Simulation summary

PBEsol on HSE06 geometries gives a Lu_Hf-Nb_Hf pair in baddeleyite-type hafnium(IV) oxide (charge -1, spin 1/2, about C1 symmetry, nucleus: O with 3 Hf at 2.11 to 2.27 Å and 1 Nb at 2.21 Å, 2.21 Å from the atom with the most spin) a ¹⁷O A_iso of 1.09 MHz, a ¹⁷O anisotropic hfi parameter (A∥ − a)/2 of -3.39 MHz, a ¹⁷O quadrupole coupling constant of 1.00 MHz and a net unpaired spin inside the atomic Voronoi polyhedron of 0.034 electrons.
r²SCAN+rVV10 gives the band of the O-H stretch of weakly hydrogen-bonded OH bonded to Si (the lower in wavenumber of 2 such; one mode per cell) at the reacting site before the step O-H* + Si(nPr)Cl3 → O-Si(nPr)Cl2* + HCl on (101) surface of α-cristobalite SiO₂ with 4.9 Q³ silanols/nm² (1.6 nm² surface cell) (remark: not checked against measurements) an infrared intensity per cell for polarization perpendicular to the surface of 18 km/mol.